Computed values

Within r²SCAN, a Sc atom occupying a Si lattice site in 4H-silicon carbide (No. 186) (on the quasi-cubic site of Si, net spin 1 μB at charge 0 and 0 μB at charge -1) (remark: such values missed their lab check) is found to have an emission width at 0 K (electron capture at charge 0) of 0.36 eV.
F segregant at the N-terminated Mo(110)/TiN(111) coincidence interface (one solute atom per 0.98 nm², matched at 14:13 surface cells, rotated by 0.8°, TiN strained by 0.2% and -2.7%) was studied in r²SCAN (remark: this method missed its lab check; an idealized interface, with no sites tried inside the TiN; the fracture surfaces are metastable), where its Rice-Wang change in the work of separation per solute atom (negative if embrittling) (solute on the Mo fracture surface) equals -3.44 eV and its change in the work of separation per area (solute on the Mo fracture surface) equals -0.56 J/m².
An O atom (bonded to 2 In, 1 Ga and 1 Zn at 1.96 to 2.19 Å) in amorphous indium gallium zinc oxide with an atomic ratio of In:Ga:Zn = 3:2:1 (defect-free, quenched sample 2) was studied in LAK on r²SCAN geometries (remark: such values missed their lab check; a learned potential made the glass), where its quadrupole coupling C_Q of ¹⁷O equals 1.86 MHz.
Within RPBE + harmonic transition-state theory on rescaled r²SCAN geometries and vibrations, H hopping between interstitial positions in molybdenum monocarbide (No. 187) (no tunneling, in the slowest direction, within the (001) plane) (remark: not checked against measurements; the barrier along one axis is at rougher settings; one hop wasn't confirmed by a DFT saddle, so a barrier may be higher) is found to have a log10 of the diffusivity in m²/s (100 °C) of -21.1, a log10 of the diffusivity in m²/s (400 °C) of -14.3, a log10 of the diffusivity in m²/s (800 °C) of -11.2, an activation energy of diffusion (Arrhenius slope at 400 °C) of 1.13 eV and a log10 of the diffusion prefactor D0 in m²/s (400 °C) of -5.8.
One NO molecule in H-free amorphous silicon oxycarbide with 9 at.% C (Si42C10O64 model) (at one cell's lowest site, centred 3.09 Å from the nearest atom of the undisturbed glass, closest contact N to O 2.90 Å, at rest) was studied in r²SCAN+rVV10 (remark: the glass is a bond-switching model; the search can miss sites where the gas takes an electron or reacts), where its harmonic wavenumber of the guest with the glass held still (highest mode) equals 2000 cm-1, its harmonic wavenumber of the guest with the glass held still (2nd highest mode) equals 130 cm-1, its harmonic wavenumber of the guest with the glass held still (3rd highest mode) equals 100 cm-1, its harmonic wavenumber of the guest with the glass held still (4th highest mode) equals 70 cm-1, its harmonic wavenumber of the guest with the glass held still (5th highest mode) equals 60 cm-1 and its harmonic wavenumber of the guest with the glass held still (6th highest mode) equals 40 cm-1.
Within r²SCAN, an O atom (bonded to 2 In and 1 Zn; to 2 In and 2 Zn without the defect; 1.67 Å from the defect) at interstitial H (charge +1; as a hydroxyl; nearest metals Zn at 2.4 Å, Zn at 2.5 Å, Zn at 2.6 Å, In at 2.7 Å and Zn at 2.8 Å) in amorphous InZnO_x (In/Zn = 1/3) (remark: not checked against measurements; a learned potential made the glass; includes a lasting rearrangement of the glass; without the cell's charged background, about 0.2 eV higher per unit of positive charge; with the core hole its sign may differ) is found to have an initial-state O 1s binding-energy shift (relative to its element's mean in the defect-free film) of -0.23 eV and an initial-state O 1s binding-energy shift (relative to the same atom without the defect) of -0.21 eV.
Within PBEsol + Boltzmann transport with a constant mean free path, Ga2NiSc (No. 63) (r2SCAN structure, axes a < c < b) (remark: the same calculation in r2SCAN missed its lab check) is found to have an ordinary weak-field Hall coefficient at 295 K (negative if electron-like) (field along a) of 1.33 ×10⁻¹⁰ m³/C, an ordinary weak-field Hall coefficient at 295 K (negative if electron-like) (field along b) of 6.43 ×10⁻¹⁰ m³/C, an ordinary weak-field Hall coefficient at 295 K (negative if electron-like) (field along c) of 2.63 ×10⁻¹⁰ m³/C and an ordinary weak-field Hall coefficient at 295 K (negative if electron-like) (averaged over directions) of 3.46 ×10⁻¹⁰ m³/C.
The reaction [C4H7O]* + Ru(tmm)(CO)3 → [C4H7O]Ru(tmm)(CO)2* + CO (Ru(tmm)(CO)3 = tricarbonyl(trimethylenemethane)ruthenium) at a full inhibitor layer of butanal (bound by butanal → C4H7O* + ½ H2; 4.0 per nm²) on bare W(110) (1.48 nm² cell) was studied in r²SCAN+rVV10 (remark: not checked against measurements; from a constrained structure, not a true saddle), where its transition-state energy (relative to the separated reactants) equals 2.71 eV and its activation barrier (from the adsorbed state) equals 3.15 eV.